Calculated properties

| crystal | space group | method | remark | Debye-averaged speed of sound [km/s] | longitudinal sound velocity along the fastest direction [km/s] | minimum sound velocity over all directions [km/s] | acoustic impedance Z (polycrystal) [MRayl] | κ<sub>min</sub> (Cahill, 300 K) [W/m-K] |
|---|---|---|---|---|---|---|---|---|
| CrGe2 | P6222 | r2SCAN meta-GGA | - | 3.13 | 4.83 | 2.71 | 31.9 | 0.84 |
| HfAs<sub>2</sub> | Pnma | r2SCAN meta-GGA | metallic, and in good metals electrons carry most of the heat | 3.19 | 5.15 | 2.56 | 47.4 | 0.77 |
| KScO<sub>2</sub> | R-3m | r2SCAN+rVV10 | - | 4.93 | 8.28 | 3.75 | 27.3 | 1.28 |
| CeNiB4 | I4/mmm | r2SCAN+rVV10 | metallic, and in good metals electrons carry most of the heat | 5.42 | 8.57 | 4.65 | 51.9 | 1.54 |
| zircon-type ScVO4 | I41/amd | r2SCAN meta-GGA | - | 3.87 | 9.15 | 2.64 | 29.3 | 1.24 |
| Pb<sub>7</sub>BeTi<sub>8</sub>O<sub>24</sub> | Pm | r2SCAN meta-GGA | - | 2.59 | 6.01 | 1.46 | 29.9 | 0.85 |
| Bi3Se2S2 | C2/m | r2SCAN+rVV10 | metallic, and in good metals electrons carry most of the heat | 1.12 | 3.35 | 0.65 | 18.1 | 0.27 |
| Ti8GeSi7 | P-1 | r2SCAN meta-GGA | metallic, and in good metals electrons carry most of the heat | 5.21 | 8.60 | 3.91 | 36.2 | 1.25 |
| BaRh<sub>2</sub>Zn<sub>3</sub> | Cmcm | r2SCAN+rVV10 | metallic, and in good metals electrons carry most of the heat | 2.01 | 4.49 | 1.38 | 31.1 | 0.56 |
| Sr<sub>3</sub>Sn<sub>2</sub>O<sub>7</sub> | Cmc2<sub>1</sub> | r2SCAN meta-GGA | - | 3.69 | 6.32 | 2.80 | 36.6 | 1.04 |